Calculated properties

When beta′-AgCd(1 1 0) surface (11.7 Å thin film) is calculated with PW91 (remark: doubtful: it includes the strain energy of another functional's geometry), the surface energy σ is 0.76 J m-2.
When CoMoTi(0 1 0) surface (Ima2) (8.8 Å thin film) is calculated with DFT-LDA (remark: doubtful: it includes the strain energy of another functional's geometry), the surface energy σ is 3.22 J m-2.